Calculated properties

crystal & case & functional & remark & log10 of the ZPE-corrected reverse rate constant in s⁻¹ at 125 °C & log10 of the ZPE-corrected reverse rate constant in s⁻¹ at 400 °C \\
\hline
O vacancy near the interface of SiO$_2$ on 4H-SiC, polar (0001)/(000-1) faces & 5.2 Å into the amorphous SiO2 from interface 1, the Si face, (0001), of 4H-SiC against SiO2, total charge 0, reaction: Si-Si + a free H atom → Si• + H-Si, or a bridge of H & r²SCAN+rVV10 + transition-state theory with a kT/h prefactor & one path at one site in one model; more than one step, with one saddle converged; not checked against measurements & -9.1 & 0.1 \\